Calculated properties

When an O atom (neighbours Zn at 1.90 Å (which has 5 O), In at 2.01 Å (4 O), In at 2.03 Å (5 O)) in amorphous InGaZnO4 of low density (4.75 g/cm³) (defect-free, quenched sample 2, 1 eV broadening, energy scale calibrated to ZnO's measured peak) is calculated with LAK with a full core hole on r2SCAN geometries (remark: such values missed their lab check; a learned potential made the glass), the O K-edge onset energy (σ = 0.25 Mb) is 531.14 eV, the O K-edge XAS centroid (528–548 eV) is 538.26 eV, the O K-edge XAS peak position (1st of 3 peaks) is 534.7 eV, the energy of the 2nd of 3 maxima in the oxygen K-edge X-ray absorption spectrum is 536.9 eV and the position of the 3rd of 3 oxygen K-edge X-ray absorption peaks is 539.2 eV.
When an O atom (neighbours Ga at 1.91 Å (which has 4 O), Ga at 1.95 Å (4 O), Zn at 2.01 Å (4 O), In at 2.29 Å (5 O); 2.62 Å from the defect) at an O vacancy (charge 0; the missing O was bonded to 2 In, 1 Ga and 1 Zn; nearest metals In at 1.4 Å, Ga at 1.6 Å, In at 2.5 Å, Zn at 2.6 Å and Ga at 3.7 Å) in amorphous 1:3:2 indium-gallium-zinc oxide (smeared by 1 eV, energy axis anchored to the peak position measured for ZnO) is calculated with LAK with a full core hole on r2SCAN geometries (remark: such values missed their lab check; a learned potential made the glass), the O K-edge onset energy (σ = 0.25 Mb) is 532.45 eV, the O K-edge XAS centroid (528–548 eV) is 538.62 eV, the O K-edge XAS peak position (1st of 3 peaks) is 534.8 eV, the energy of the 2nd of 3 maxima in the oxygen K-edge X-ray absorption spectrum is 537.3 eV and the position of the 3rd of 3 oxygen K-edge X-ray absorption peaks is 544.2 eV.